Simulation summary

When Cu6SnWSe4S4 [Imm2] is calculated with DFT-r2SCAN, the mean bond length at the S site for 4-fold coordination is 2.316 Å.
When chalcopyrite zinc tin nitride [No. 122] is calculated with DFT-r2SCAN (remark: without LO-TO splitting), the ω_max(Γ) is 661 cm^-1.
When Zn6SeTe5 [No. 115] is calculated with WC, the formation energy from the elements is -0.33 eV atom⁻¹.
When MgO2 (magnesium peroxide) [No. 63] is calculated with TM, the average volume per atom is 10.1 Å³/atom.
When CaCo2SiSn [I4mm] is calculated with BEEF-vdW, the average volume per atom is 17.7 Å³/atom.
We ran DFT-PBEsol on ScNaF4 [P4/mmm] and found that its Voigt–Reuss–Hill shear modulus is 42.95 GPa, its Hill Young's modulus EH is 110.1 GPa, its second-order elastic constant C11 is 183.7 GPa, its second-order elastic constant C12 is 94.36 GPa and its second-order elastic constant C13 is 28.95 GPa.
We ran DFT-HSE06 on intermetallic MgCd2Sc6In3 [No. 12] and found that its density of states within about 0.4 eV of the Fermi energy is 0.559 states/eV per atom.
When ZnSbO2F [No. 11] is calculated with MS-PBEl, the CBM effective mass is 0.65 mₑ.